Simulation summary

Task: estimate the rVV10 result for a sheet of Tl2O2ClBr in Pmm2 (1 layer) (remark: doubtful).
Answer: ionization potential 7.63 eV

Q: What does PBEsol give for a Zn dopant on a Mg site in MgCuSnS4 in Imma (1/4 substitution)?
A: The ΔE_sub is 1.51 eV.

Q: What does r2SCAN give for neutral Pb on the Zr site (8-fold site) in Zr5Pb3Sb in P63/mcm (36-atom simulation cell)?
A: The average outward relaxation of the first-neighbor shell around the defect is 0.084 angstrom and the maximum change in position of a host atom is 0.140 angstrom.

Task: estimate the HSE06 result for Zr5RuFe4 in P4/mmm (remark: doubtful: it includes the strain energy of another functional's geometry).
Answer: formation energy from the elements -0.05 eV atom⁻¹

Task: estimate the r2SCAN result for Ru4Ag2Cu5Ni in Cm (remark: doubtful: it includes the strain energy of another functional's geometry).
Answer: E_mix (ref. Ru2AgCu3 and Ru2AgNi3, both Amm2) 9.588 meV/atom

Q: What does HSE06+D3 give for a nanosheet of Hf2PtS3Se3 in Cm (number of layers: 2) (remark: doubtful)?
A: The ionization potential is 6.16 eV.

Q: What does PBEsol give for an Au dopant on an Ag site in MgAg2In in Fm-3m (1/16 substitution)?
A: The ΔE_sub is -0.49 eV.

Q: What does r2SCAN give for neutral Ge on the Si site in Al2GeSiO7 in Cc (44-atom supercell, referenced to the pure elements) (remark: doubtful: the cell isn't fully relaxed)?
A: The ΔEf is 3.70 eV.